Computed values

tetragonal (P42/nmc) ZrO2 with Y on 6.25% of the cation sites, Ti on 3.12% of the cation sites and compensating vacancies on 1.56% of the O sites, stress-free, one quasi-random Zr29Y2TiO63 cell
functional: r2SCAN+rVV10
effective number of nearest neighbors of Y: 7.8
average first-shell bond length of Y: 2.318 Å
effective number of nearest neighbors of Zr: 6.7
average first-shell bond length of Zr: 2.156 Å
effective number of nearest neighbors of Ti: 4.2
average first-shell bond length of Ti: 1.883 Å

polar Pca2₁ Hf₀.₅Zr₀.₅O₂ with cation-site fractions of 6.25% Y and 6.25% Ta, (001) epitaxial film, -2% biaxial strain, alloy modeled by one Hf₁₄Zr₁₄Y₂Ta₂O₆₄ SQS
functional: r2SCAN+rVV10
effective number of nearest neighbors of Y: 6.8
average first-shell bond length of Y: 2.238 Å
effective number of nearest neighbors of Hf: 6.8
average first-shell bond length of Hf: 2.118 Å
effective number of nearest neighbors of Zr: 6.8
average first-shell bond length of Zr: 2.129 Å

tetragonal (P42/nmc) Hf₀.₅Zr₀.₅O₂:Y with Y at a cation-site fraction of 6.25% and compensating V_O at an O-site fraction of 1.56%, in-plane lattice fixed to the polar phase's (001) plane at +1% biaxial strain, most stable orientation of this phase, one Hf₁₅Zr₁₅Y₂O₆₃ special quasirandom structure
functional: r2SCAN+rVV10
remark: the tetragonal cell is distorted, and is tetragonal only on average
effective number of nearest neighbors of Y: 7.3
average first-shell bond length of Y: 2.323 Å
effective number of nearest neighbors of Hf: 6.2
average first-shell bond length of Hf: 2.123 Å
effective number of nearest neighbors of Zr: 6.3
average first-shell bond length of Zr: 2.147 Å

tetragonal (P42/nmc) ZrO2 with Y on 6.25% of the cation sites and F on 3.12% of the anion sites, stress-free, one quasi-random Zr30Y2O62F2 cell
functional: r2SCAN+rVV10
effective number of nearest neighbors of Y: 7.6
average first-shell bond length of Y: 2.287 Å
effective number of nearest neighbors of Zr: 6.6
average first-shell bond length of Zr: 2.153 Å
effective number of nearest neighbors of O: 3.3
average first-shell bond length of O: 2.158 Å

tetragonal (P42/nmc) HfO₂ co-doped with 6.25 at.% Y and 6.25 at.% Ta (cation basis), no applied stress, one SQS realization with cell contents Hf₂₈Y₂Ta₂O₆₄
functional: r2SCAN+rVV10
remark: the tetragonal cell is distorted, and is tetragonal only on average
effective number of nearest neighbors of Y: 7.7
average first-shell bond length of Y: 2.309 Å
effective number of nearest neighbors of Hf: 6.6
average first-shell bond length of Hf: 2.134 Å
effective number of nearest neighbors of Ta: 5.3
average first-shell bond length of Ta: 1.974 Å

6.25 cat.% Y + 3.12 cat.% Si co-doped tetragonal HfO₂ (P42/nmc) with compensating O vacancies on 1.56% of O sites, no applied stress, one SQS realization with cell contents Hf₂₉Y₂SiO₆₃
functional: r2SCAN+rVV10
effective number of nearest neighbors of Y: 7.9
average first-shell bond length of Y: 2.322 Å
effective number of nearest neighbors of Hf: 6.6
average first-shell bond length of Hf: 2.134 Å
effective number of nearest neighbors of Si: 4.0
average first-shell bond length of Si: 1.669 Å

monoclinic (P21/c) HfO2 with Y on 6.25% of the cation sites, compensating vacancies on 1.56% of the O sites and uncompensated vacancies on 3.12% of the O sites, stress-free, one quasi-random Hf30Y2O61 cell
functional: r2SCAN+rVV10
effective number of nearest neighbors of Y: 6.3
average first-shell bond length of Y: 2.239 Å
effective number of nearest neighbors of Hf: 6.4
average first-shell bond length of Hf: 2.120 Å
effective number of nearest neighbors of O: 3.4
average first-shell bond length of O: 2.127 Å

Y-substituted rutile TiO₂ with interstitial hydrogen (16-f.u. supercell, 1 Y_Ti, 1 H_i), lowest-energy configuration found, zero stress, space group P1
functional: r2SCAN+rVV10
remark: not checked against measurements; the rutile cell can't hold a distortion that may lower it
effective number of neighbours coordinating yttrium: 6
maximum Y displacement from the ideal position: 0.08 Å
maximum O displacement from the ideal position: 0.32 Å
average bond length dav of H: 0.980 Å
shortest nearest-neighbour bond length at H sites: 0.980 Å
effective number of neighbours coordinating hydrogen: 1

yttrium-doped ZrO₂, antipolar orthorhombic phase (Pbca), 6.25% of cation sites doped, 1.56% of oxygen sites vacant as compensation, in-plane lattice fixed to the polar phase's (001) plane at -3% biaxial strain, most stable orientation of this phase, one Zr₃₀Y₂O₆₃ special quasirandom structure
functional: r2SCAN+rVV10
effective number of nearest neighbors of Y: 6.4
average first-shell bond length of Y: 2.251 Å
effective number of nearest neighbors of Zr: 6.7
average first-shell bond length of Zr: 2.140 Å
effective number of nearest neighbors of O: 3.4
average first-shell bond length of O: 2.142 Å

polar Pca2₁ HfO₂ containing Y on 18.8% of cation sites together with compensating O-site vacancies on 4.69% of O sites, no applied stress, one SQS realization with cell contents Hf₂₆Y₆O₆₁
functional: r2SCAN+rVV10
remark: the polar phase is strongly distorted
effective number of nearest neighbors of Y: 7.0
average first-shell bond length of Y: 2.300 Å
effective number of nearest neighbors of Hf: 6.5
average first-shell bond length of Hf: 2.127 Å
effective number of nearest neighbors of O: 3.4
average first-shell bond length of O: 2.149 Å

tetragonal (P42/nmc) HfO₂:Y with Y at a cation-site fraction of 6.25% and compensating V_O at an O-site fraction of 1.56%, in-plane lattice fixed to the polar phase's (001) plane at +1% biaxial strain, most stable orientation of this phase, one Hf₃₀Y₂O₆₃ special quasirandom structure
functional: r2SCAN+rVV10
remark: the tetragonal cell is distorted, and is tetragonal only on average
effective number of nearest neighbors of Y: 7.5
average first-shell bond length of Y: 2.321 Å
effective number of nearest neighbors of Hf: 6.3
average first-shell bond length of Hf: 2.119 Å
effective number of nearest neighbors of O: 3.2
average first-shell bond length of O: 2.128 Å

P21/c ZrO₂ co-doped with 6.25% Y and 6.25% Gd on the cation sublattice, charge-compensated by vacancies on 3.12% of O sites, no applied stress, one SQS realization with cell contents Zr₂₈Y₂Gd₂O₆₂
functional: r2SCAN+rVV10
effective number of nearest neighbors of Y: 6.7
average first-shell bond length of Y: 2.281 Å
effective number of nearest neighbors of Zr: 6.5
average first-shell bond length of Zr: 2.136 Å
effective number of nearest neighbors of Gd: 6.6
average first-shell bond length of Gd: 2.312 Å